Crystal & Symmetry & System & Theory & Remark & Result \\
\hline
Y2Pd3AuSn4 & P-4m2 & - & r2SCAN & - & field gradient Vzz (Au) -3.94 ×10²¹ V/m²; field gradient's asymmetry (Au) 0.00; quadrupole coupling size (Au) 52.2 MHz; highest NQR line (Au) 26.1 MHz \\
AuScAs2O7 & C2 & Mössbauer signal from 197Au nuclei & r2SCAN & - & quadrupole splitting (Au) -2.63 mm/s; field gradient Vzz (Au) -24.7 ×10²¹ V/m²; field gradient's asymmetry (Au) 0.17 \\
Y3Si2 & Immm & - & r2SCAN & - & field gradient's asymmetry (Si) 0.32 \\
YNi3AuB & P6/mmm & Mössbauer signal from 197Au nuclei & r2SCAN & - & quadrupole splitting (Au) -2.22 mm/s; field gradient Vzz (Au) -20.9 ×10²¹ V/m²; field gradient's asymmetry (Au) 0.00 \\
MgAs4(100)/Cu3NbS4(110) interface & - & - & r2SCAN+rVV10 & - & work of separation 0.54 J/m²; interface dipole -1.98 eV \\
SiH on Bi2Se3 & - & - & r2SCAN+rVV10 & unreliable, as it has next to no gap & interface dipole -0.044 eV \\
MgAl2GeN4 & I-42m & - & r2SCAN & - & refractive indices for light polarised (across c) 2.108; refractive indices for light polarised (along c) 2.155 \\
melt-quenched amorphous Al34La6O60 & - & - & r2SCAN+U with HSE06's shift & a learned potential made the glass & computed Tauc gap 5.858 eV; refractive index at 633 nm 1.743 \\